DFT results

fluorinated wurtzite ZnO(10-10), with 11.9 F per nm², band of the Zn-F stretch of F bonded to two Zn (mixed with the antisymmetric Zn-F stretch of F bonded to two Zn; antisymmetric Zn-F stretch of F bonded to three Zn; one mode per cell), 1.3 nm² cell
functional: DFT (PBEsol)
remark: such values missed their lab check in r2SCAN+rVV10
harmonic vibrational frequency: 392 cm^-1

H interstitial near the Si3N4–Si(001) interface, Δz = 0.2 Å into Si from interface 2, 1 N bonded in the +1 state, 1 Si in the -1 state
functional: hybrid DFT (HSE06)
remark: one site in one model; its depth differs with its charge
net spin moment of the cell at charge +1: 0.00 Bohr magnetons
shortest bond length of the H atom, to N, charge state +1: 1.018 Å
IAO-based partial atomic charge on H at total charge +1: 0.31 e

As1 In4 P3 (space group P-43m), O_P, alloy with an ordered atomic arrangement
functional: DD-RSH-CAM
remark: this method missed its lab check
max. stable charge state q: 1 e

amorphous Ga-Zn oxide (Ga:Zn = 5:1), O atom (neighbours Ga at 1.84 Å (which has 3 O), Ga at 1.85 Å (4 O), Zn at 2.05 Å (5 O); 3.24 Å from the defect) at an O vacancy (charge +1; the missing O was bonded to 2 Ga and 1 Zn; nearest metals Ga at 1.8 Å, Zn at 2.0 Å, Ga at 2.7 Å, Ga at 3.2 Å and Ga at 3.7 Å)
functional: HSE06 on r²SCAN geometries
remark: a learned potential made the glass; this form is never the stable one in HSE06
site-projected s spin magnetisation (PAW sphere): 0.005 electrons
p-orbital spin population in the atom's PAW sphere: 0.042 electrons

3C-SiC, Ni_i, electrically neutral, 1x10^20 defects/cc
functional: r²SCAN + T-matrix and Boltzmann transport
remark: this method missed its lab check
defect contribution to the mean phonon scattering rate at 2 THz: 0.53 ns⁻¹
defect contribution to the mean phonon scattering rate at 3 THz: 4.9 ns⁻¹
defect contribution to the mean phonon scattering rate at 4 THz: 59 ns⁻¹
defect contribution to the mean phonon scattering rate at 6 THz: 130 ns⁻¹
defect contribution to the mean phonon scattering rate at 8 THz: 57 ns⁻¹
defect contribution to the mean phonon scattering rate at 12 THz: 48 ns⁻¹

Al on W's site in a stack of amorphous HfO2 between W(110) electrodes with 6.2 more O per nm², in the electrode's outer plane at interface 1, at a site bonded to 2 O + 6 W, 8.8×10¹³ per cm²
functional: hybrid DFT (HSE06)
remark: one site in one model
net atomic charge of Al from Bader analysis: 1.82 e

the gas-phase dissociative ionization e⁻ + Ir(CO) → Ir⁺ + CO + 2 e⁻
functional: ωB97M-V//ωB97X-D3(BJ)
remark: not checked against measurements; a ground state's spin is unsure
thermodynamic threshold energy at 0 K: 11.35 eV

Hf1 O4 Si1 (space group I41/amd), H_i–H_i complex, charge -1, spin 1/2, about C2 symmetry, nucleus: Si with 4 O at 1.63 to 1.64 Å, 2.22 Å from the atom with the most spin, mean of 2 alike
functional: r²SCAN on HSE06 geometries
remark: this charge is never the stable one; the isotropic part lacks core polarization
Fermi-contact hyperfine coupling a for silicon-29: 7.26 MHz
axial component b of the ²⁹Si hyperfine tensor (A∥ = a + 2b): -0.89 MHz